Computed values

compound, space group, system, functional, remark, ΔHf [eV atom⁻¹], measured
hexagonal Fe4MnW, "P63mc, #186", -, PBE, doubtful: it includes the strain energy of another functional's geometry, 0.06, -
rhombohedral As4GaSb3, "R3m, #160", -, PBE, -, 0.03, -
trigonal AlGa3N3P, "P3m1, #156", -, PBEsol, -, -0.46, -
orthorhombic S8TaW3, "Imm2, #44", -, rev-vdW-DF2, -, -1.02, -
monoclinic Mo3TaW2, "Pm, #6", -, PET-MAD-S 1.6 (machine-learned potential), -, -0.05, -
orthorhombic K2O2Pb, "Immm, #71", -, AM05, -, -1.05, -
SnPtS2Se2, P-3m1, -, MACE-MPA-0 (machine-learned potential), doubtful: it includes the strain energy of another functional's geometry, -0.35, -
Sn2CSi5, Cmm2, -, revPBE+D3(BJ), -, 0.36, -
LaYAl2O6, R32, -, PBE, -, -3.24, -
tetragonal Cu2FeGeSe4, "I-42m, #121", -, PBEsol, -, -0.19, -
trigonal SSeZn2, "P3m1, #156", ordered P3m1 structure with 38% unlike-atom pairs, MACE-MPA-0 (machine-learned potential), -, -0.76, -
Zr2S3Se, P3m1, -, rev-vdW-DF2, -, -1.62, -
tetragonal CrHg2O4, "I4/mmm, #139", -, PW91, doubtful: it includes the strain energy of another functional's geometry, -0.81, -
hexagonal PdPt5, "P-6m2, #187", -, PBE, -, 0.04, -
MoVSe4, P-6m2, -, WC, doubtful: it includes the strain energy of another functional's geometry, -0.71, -
Pd4GeSi3, Pm, -, WC, doubtful: it includes the strain energy of another functional's geometry, -0.57, -
orthorhombic OsPt2, "Immm, #71", -, PET-OMat-S (machine-learned potential), -, 0.13, -
cubic perovskite CaO3Sn, "Pm-3m, #221", -, r2SCAN, -, -2.39, -
rhombohedral Au3Be3CdMn, "R3, #146", -, PBE, doubtful: it includes the strain energy of another functional's geometry, 0.04, -
cubic O2Zr, "Fm-3m, #225", -, MS2, -, -3.61, "O2Zr (baddeleyite, P21/c): formation enthalpy -258.2 kcal/mol"
monoclinic GeO7Sc2Si, "Cm, #8", -, r2SCAN, -, -3.10, -
rhombohedral CGeMgSe, "R3m, #160", -, MACE-MPA-0 (machine-learned potential), -, 0.27, -
Cd4MnSe5, R3m, -, r2SCAN, doubtful: it includes the strain energy of another functional's geometry, -0.78, -
tetragonal LaNaO6Ti2, "P4/mmm, #123", -, PBEsol, -, -3.17, -